According to DFT (PBEsol), HfVS4 (Pc) has a V-site bond length averaged over the 7 nearest neighbours of 2.446 Å.